Simulation summary

Within hybrid DFT (HSE06), Ba$_{2}$TiS$_{2}$Te$_{2}$ in I4/mmm (remark: doubtful: it includes the strain energy of another functional's geometry) is found to have a formation energy of -1.77 eV per atom. CuSiAsTe in R3m was studied in r2SCAN+SOC, where its formation energy equals -0.03 eV per atom. Within hybrid DFT (HSE06), Ca$_{2}$VNi$_{2}$ in C2/m is found to have a formation energy of -0.02 eV per atom. Within hybrid DFT (HSE06), IrPd$_{7}$ in Fm$\bar{3}$m (remark: doubtful: it includes the strain energy of another functional's geometry) is found to have a formation energy of 0.07 eV per atom. Within MACE-MPA-0 (machine-learned potential), Ca$_{3}$Sr$_{3}$As$_{4}$P$_{2}$ in P$\bar{6}$2m is found to have a formation energy of -1.08 eV per atom. Within BLYP, La6Sb2Se3S in C2 (remark: doubtful: it includes the strain energy of another functional's geometry) is found to have a formation energy of -1.83 eV per atom. Sc4InN5 in I4/m was studied in PET-OMat-S (machine-learned potential), where its formation energy equals -1.50 eV per atom. Cd2HgS2Te in P3m1 was studied in DFT (r2SCAN), where its formation energy equals -0.51 eV per atom. K2I3Cl in P-1 was studied in PET-OMAD-S (machine-learned potential), where its formation energy equals -1.19 eV per atom. Within MACE-MPA-0 (machine-learned potential), Cd2AlNO2 in Cmc21 is found to have a formation energy of -1.30 eV per atom. Within DFT-PBEsol, dreyerite (bismuth vanadium tetraoxide) is found to have a formation energy of -2.05 eV per atom. LiScSeTe in P3m1 was studied in PET-MAD-S 1.6 (machine-learned potential), where its formation energy equals -1.57 eV per atom. Within DFT-PBEsol, NaIF$_{2}$ in P6$_{3}$/mmc is found to have a formation energy of -1.81 eV per atom. Within MACE-MPA-0 (machine-learned potential), ZrTiNi2Ge4 in P4mm is found to have a formation energy of -0.51 eV per atom. Within hybrid DFT (HSE06), Na$_{2}$VI$_{3}$F in Immm is found to have a formation energy of -1.67 eV per atom. Within DFT (r2SCAN), In$_{2}$AlAs$_{3}$ in Cm (remark: doubtful) is found to have a formation energy of -0.11 eV per atom.